Simulation summary

rev-vdW-DF2 run on the reaction SiClF2* → SiClF* + F* on Ni/Si-terminated NiSi(010) (axes b < a < c) (remark: this method missed its lab check) finished: activation barrier from the adsorbed reactant = 0.39 eV
PBE0-D3(BJ)//ωB97X-D3(BJ) run on gas-phase reaction SiCl3(CH2CH2CH3) + SiH(NH2)3 → SiHCl2(CH2CH2CH3) + SiCl(NH2)3, second reactant: a molecular model of a hydride on nitride; surface modeled: silicon nitride (remark: not checked against measurements) finished: reaction enthalpy at 298 K = -17.8 kJ/mol
RPBE//rev-vdW-DF2 run on MoHO2F(ads) → MoO2F(ads) + H(ads) on the Mo(110) surface (remark: this method puts whole depositions too far uphill) finished: reaction energy (each species adsorbed separately) = -0.21 eV
scalar-relativistic ωB97M-V run on isolated neutral Si–I diatomic system, head-on impact, CM-frame energies, lowest electronic state obtained (remark: not checked against measurements) finished: distance of closest approach (at 1000 eV) = 0.562 Å, distance of closest approach (at 3000 eV) = 0.3767 Å
LAK on r2SCAN geometries run on amorphous In-Ga-Zn-O (In:Ga:Zn = 3:1:2), O atom (bonded to 3 In and 1 Zn at 1.99 to 2.18 Å), no defects, quench #5 (remark: such values missed their lab check; a learned potential made the glass; the sign means little, as η is near 1) finished: quadrupole coupling C_Q of ¹⁷O = 1.37 MHz
r2SCAN+rVV10 run on free-standing (010) slab of monoclinic (P21/c) ZrO2 with 6 cation layers, after adsorption of 2 HF per 27 Å² on each of the two surfaces (remark: the same calculation in HSE06 missed its lab check; sensitive to the arrangement of H; the k-mesh can miss a band edge) finished: ionisation energy (from the bulk band edge, mean of both faces) = 7.61 eV
r2SCAN+rVV10 run on InF3(01-12) facet, reaction In* + 3 F* + SiH4(g) → In vacancy + InHF2(g) + SiH3F(g) at a top In atom (originally bonded to 6 F), 1.17 nm² surface cell (remark: this method missed its lab check on which materials etch) finished: overall reaction energy per atom removed = 4.00 eV
r²SCAN run on an O vacancy holding one H in amorphous Ga-Zn oxide (Ga:Zn = 1:5), charge 0, with H bonded to Zn at 1.60 Å, Zn at 1.70 Å, and 2.72 Å from the nearest O (remark: a learned potential made the glass) finished: Bader charge of H = -0.40 e
RPBE run on Pt, Fe at a substitutional site (remark: the same calculation in PBEsol missed its lab check) finished: relaxation volume = -2.5 Å³, slope of the formation energy with tensile biaxial strain in the (111) plane = 27 meV/%, slope of the formation energy with tensile strain under uniaxial stress along [100] = 6 meV/%
transition-state theory on optB88-vdW//r2SCAN+rVV10 run on W (110), bare, tetrakis(dimethylamido)hafnium adsorbed on a full inhibitor layer of benzaldehyde (bound by benzaldehyde → C7H5O* + ½ H2; 2.0 per nm²), less one molecule per cell,, 1.48 nm² supercell (remark: not checked against measurements; with estimated vibrations) finished: Arrhenius activation energy of molecular desorption (250 °C) = 2.00 eV, log10 of the rate constant of molecular desorption in s⁻¹ (150 °C) = -0.2, log10 of the rate constant of molecular desorption in s⁻¹ (250 °C) = 4.4, log10 of the rate constant of molecular desorption in s⁻¹ (350 °C) = 7.5
HSE06 run on GaAs, As–vacancy complex (As_Ga–V_Ga), most favourable atomic arrangement for each defect charge finished: lowest principal value of the elastic dipole (positive if it expands the crystal) (charge -1, Fermi level at the valence band top) = -7.6 eV, middle principal value of the elastic dipole (positive if it expands the crystal) (charge -1, Fermi level at the valence band top) = -6.8 eV, highest principal value of the elastic dipole (positive if it expands the crystal) (charge -1, Fermi level at the valence band top) = -5.7 eV
r2SCAN+rVV10//rev-vdW-DF2 run on H atom transfer from adsorbed CH3CCH3 to the Si-terminated NiSi2(111) surface, leaving CH3CCH2* (remark: not checked against measurements) finished: reaction energy (each species adsorbed separately) = -0.38 eV
ωB97M-V//ωB97X-D3(BJ) run on reaction GeCl2(OH2)⁺(g) → GeCl(OH2)⁺(g) + Cl(g) (remark: not checked against measurements) finished: dissociation energy at 0 K = 1.44 eV
rev-vdW-DF2 run on sigma-Ta2Al (P42/mnm) finished: volume = 17.0 Å³ per atom
r2SCAN+rVV10 run on amorphous SiO2, reaction Si-O + HF → Si-F + H-O of one molecule with one Si-O bond, at one 1.62 Å bond picked as typical, with the attacked Si bonded to 4 O, and the leaving O to 2 Si at an angle of 128° to the bond (remark: this method missed its lab check on reaction energies; a learned potential made the glass) finished: reaction energy (from the free gas and the empty glass, negative if favourable) = 0.22 eV
DD-RSH-CAM run on Al7BN8 (Cm), Zr on Al's site, an ordered alloy, on the 4b site with 4 N neighbours at a mean 1.90 Å (remark: this method missed its lab check on levels) finished: emission width at 300 K (hole capture at charge 0) = 0.71 eV